Computed values

1. SrMn2P2 (space group Fmmm): DFT-r2SCAN net magnetic moment 0.84 μB/atom
2. CoPt₂Sc₃ (space group P4/mmm, No. 123): DFT-r2SCAN net magnetic moment 0.14 μB/atom
3. Mg5NiO6 (space group C2/m): DFT-HSE06 net magnetic moment 0.17 μB/atom
4. Al₂FeIr₃ (space group P-3m1, No. 164): DFT-PBEsol net magnetic moment 0.69 μB/atom
5. PtRhVZn (space group I-4m2, No. 119): DFT-HSE06 net magnetic moment 0.35 μB/atom
6. CoNiPt₂ (space group P-1, No. 2): DFT-r2SCAN net magnetic moment 0.85 μB/atom
7. In₂LaNdO₂ (space group Imma, No. 74): DFT-HSE06 net magnetic moment 0.52 μB/atom
8. Co₂NbZn (space group Fm-3m, No. 225), +2.4% isotropic strain within the (001) plane: DFT (LDA) net magnetic moment 0.00 μB/atom